Within r²SCAN+rVV10, HfMnCu2S4 [Pmn21, no. 31] is found to have a density of 5.49 g/cm³ and a cohesive energy of 4.87 eV/atom.